Cu [No. 225], Ti-P complex formed by replacing two Cu atoms with one Ti and one P, periodic simulation cell of 108 sites by r2SCAN meta-GGA (remark: this method missed its lab check on indium's pairs in Cu and Ag) => binding energy of the lowest-energy configuration found (positive = attractive) 0.303 eV
Al [No. 225], Ru_Al-H_i pair, 108-site cell, d_pair = 4.41 Å, 1 host neighbor in common, CN(H–Al) = 4 by RPBE on rescaled r²SCAN geometries (remark: not checked against measurements; takes r2SCAN's k-mesh correction, which is too large for this functional) => binding energy of the complex (positive if association is favoured) -0.015 eV